First-principles data

We ran DFT (PBEsol) on Ca3SiO5 in P-43m and found that its frequency of the lowest Γ-point optical mode (negative values denote imaginary frequencies) is 141.6 cm^-1, its ⟨ε_∞⟩ is 3.371, its static refractive index n(0) averaged over directions is 1.836 and its birefringence (n_e − n_o) is 0.000. When Ca3SiO5 (alite) is measured, the refractive index is 1.718 (at 589 nm). When Ca3SiO5 (phase not stated) is measured, the size of the birefringence is 0.009. We ran r2SCAN meta-GGA on Mg2SeTe in I-42d and found that its frequency of the lowest Γ-point optical mode (negative values denote imaginary frequencies) is 67.61 cm^-1, its Tr(κ_L)/3 at room temperature is 10.98 W/(m K), its phonon thermal conductivity κ_ph in the plane normal to c at room temperature is 11.01 W/(m K), its c-axis lattice thermal conductivity at room temperature is 10.94 W/(m K) and its orientation-averaged phonon thermal conductivity at room temperature for isotopically pure material is 11.53 W/(m K). When GaAl3As3Sb in P3m1 (+1.2% biaxial strain in the (0001) plane) is calculated with PET-MAD-S 1.6 (machine-learned potential), the frequency of the lowest Γ-point optical mode (negative values denote imaginary frequencies) is 47.96 cm^-1. We ran DFT (PBEsol) on ScInN2 in C2/m and found that its frequency of the lowest Γ-point optical mode (negative values denote imaginary frequencies) is 124.6 cm^-1, its ⟨ε_∞⟩ is 9.610 and its static refractive index n(0) averaged over directions is 3.100. When TiRuAl2 in F-43m (at 4 GPa) is calculated with DFT (PBEsol), the frequency of the lowest Γ-point optical mode (negative values denote imaginary frequencies) is 201.3 cm^-1, the Tr(κ_L)/3 at room temperature is 16.11 W/(m K) and the orientation-averaged phonon thermal conductivity at room temperature for isotopically pure material is 16.60 W/(m K). We ran MACE-MPA-0 (machine-learned potential) on Ti2NiGa in P4/mmm and found that its frequency of the lowest Γ-point optical mode (negative values denote imaginary frequencies) is 101.8 cm^-1. When Al4S4TeSe in Cm is calculated with r2SCAN+D3(BJ), the frequency of the lowest Γ-point optical mode (negative values denote imaginary frequencies) is 44.84 cm^-1. We ran DFT (PBEsol) on GaAlSb2 in P2/m and found that its frequency of the lowest Γ-point optical mode (negative values denote imaginary frequencies) is 35.89 cm^-1, its Tr(κ_L)/3 at room temperature is 14.78 W/(m K) and its orientation-averaged phonon thermal conductivity at room temperature for isotopically pure material is 14.96 W/(m K). When Rh10SnPb in C2/m is calculated with r2SCAN meta-GGA, the frequency of the lowest Γ-point optical mode (negative values denote imaginary frequencies) is 73.53 cm^-1. When Cs2LiAuF6 in I4/mmm (+6.75% shear strain between [110] and [001]) is calculated with DFT (PBEsol), the frequency of the lowest Γ-point optical mode (negative values denote imaginary frequencies) is 50.98 cm^-1, the ⟨ε_∞⟩ is 2.768 and the static refractive index n(0) averaged over directions is 1.664. When PdCaF6 in R-3 is calculated with PET-OMAD-S (machine-learned potential), the frequency of the lowest Γ-point optical mode (negative values denote imaginary frequencies) is 97.52 cm^-1. When MgV2O6 in C2/m (-1.6% biaxial strain in the (010) plane) is calculated with r2SCAN meta-GGA, the frequency of the lowest Γ-point optical mode (negative values denote imaginary frequencies) is 114.5 cm^-1. When PbTe3 in P4/mmm (on the lattice of SnTe3) is calculated with HSE06 hybrid DFT, the frequency of the lowest Γ-point optical mode (negative values denote imaginary frequencies) is 33.33 cm^-1. When Ti3Zn2Ga in P4/mmm is calculated with HSE06 hybrid DFT, the frequency of the lowest Γ-point optical mode (negative values denote imaginary frequencies) is 103.8 cm^-1. When CsBaCO3F in P-6m2 is calculated with DFT (PBEsol), the frequency of the lowest Γ-point optical mode (negative values denote imaginary frequencies) is 67.20 cm^-1, the ⟨ε_∞⟩ is 2.597, the static refractive index n(0) averaged over directions is 1.611 and the birefringence (n_e − n_o) is -0.111. We ran PET-OMat-S (machine-learned potential) on MgZrIrMn in F-43m and found that its frequency of the lowest Γ-point optical mode (negative values denote imaginary frequencies) is 112.1 cm^-1. When Ag2TlGaSSe3 in P1 is calculated with DFT (PBEsol), the frequency of the lowest Γ-point optical mode (negative values denote imaginary frequencies) is 24.20 cm^-1. When Pb4SnSe3Te2 in R3m is calculated with HSE06 hybrid DFT, the frequency of the lowest Γ-point optical mode (negative values denote imaginary frequencies) is -25.12 cm^-1. When CdAl4P4Te in R3m (+2% uniaxial strain along [11-20], other dimensions held) is calculated with SevenNet-0 (machine-learned potential), the frequency of the lowest Γ-point optical mode (negative values denote imaginary frequencies) is 33.43 cm^-1. When MgY4Ga3 in P4/mmm is calculated with DFT (PBEsol), the frequency of the lowest Γ-point optical mode (negative values denote imaginary frequencies) is 62.94 cm^-1, the phonon-limited basal-plane resistivity at room temperature is 39.94 μΩ cm, the phonon-induced electrical resistivity in the c direction at room temperature is 35.06 μΩ cm, the EPC constant λ is 0.314 and the electron mean free path at room temperature is 6.035 nm. When PdAuIn2 in Fm-3m is calculated with PET-OMat-S (machine-learned potential), the frequency of the lowest Γ-point optical mode (negative values denote imaginary frequencies) is 74.28 cm^-1. When ZnWN2 in P63mc is calculated with HSE06 hybrid DFT, the frequency of the lowest Γ-point optical mode (negative values denote imaginary frequencies) is 47.09 cm^-1. When CuAlSe2 in P4_2/m (+0.75% biaxial strain in the (001) plane) is calculated with r2SCAN meta-GGA, the frequency of the lowest Γ-point optical mode (negative values denote imaginary frequencies) is 49.99 cm^-1. When Zn3Mg2STe4 in R3m is calculated with HSE06 hybrid DFT, the frequency of the lowest Γ-point optical mode (negative values denote imaginary frequencies) is 28.06 cm^-1. When Mn4Pd3Cu in P4/mmm is calculated with PET-OMat-S (machine-learned potential) (remark: not the ground state), the frequency of the lowest Γ-point optical mode (negative values denote imaginary frequencies) is 72.90 cm^-1. We ran PET-OMat-S (machine-learned potential) on Gd2MnFe2 in Immm (at 7.5 GPa) and found that its frequency of the lowest Γ-point optical mode (negative values denote imaginary frequencies) is 99.95 cm^-1. When CaMg3H4P4 in P2 is calculated with MACE-MPA-0 (machine-learned potential) (remark: doubtful: it relaxed to a cell whose proportions differ from the given one's by over 8%), the frequency of the lowest Γ-point optical mode (negative values denote imaginary frequencies) is 85.10 cm^-1. We ran HSEsol on Ag2SbS3 in Imm2 (remark: doubtful: it relaxed to a cell whose proportions differ from the given one's by over 8%) and found that its frequency of the lowest Γ-point optical mode (negative values denote imaginary frequencies) is 39.05 cm^-1. When PtCl3I in C2/m (+2.4% biaxial strain in the (001) plane) is calculated with r2SCAN+D3(BJ) (remark: doubtful: this method may have relaxed the cell to another structure than the given one), the frequency of the lowest Γ-point optical mode (negative values denote imaginary frequencies) is 53.06 cm^-1. When Rb2Li2SSe in P4mm is calculated with DFT (PBEsol), the frequency of the lowest Γ-point optical mode (negative values denote imaginary frequencies) is 70.45 cm^-1, the Tr(κ_L)/3 at room temperature is 1.814 W/(m K), the phonon thermal conductivity κ_ph in the plane normal to c at room temperature is 2.162 W/(m K), the c-axis lattice thermal conductivity at room temperature is 1.117 W/(m K) and the orientation-averaged phonon thermal conductivity at room temperature for isotopically pure material is 1.832 W/(m K). We ran DFT (PBEsol) on Ca3PtAl3Sn2 in P-62m and found that its frequency of the lowest Γ-point optical mode (negative values denote imaginary frequencies) is 79.71 cm^-1, its phonon-limited basal-plane resistivity at room temperature is 23.77 μΩ cm, its phonon-induced electrical resistivity in the c direction at room temperature is 27.75 μΩ cm, its EPC constant λ is 0.238 and its electron mean free path at room temperature is 11.88 nm. When K2AgIrCl6 in P-3m1 (-0.5% uniaxial strain along [1-100]) is calculated with HSE06 hybrid DFT, the frequency of the lowest Γ-point optical mode (negative values denote imaginary frequencies) is -37.22 cm^-1.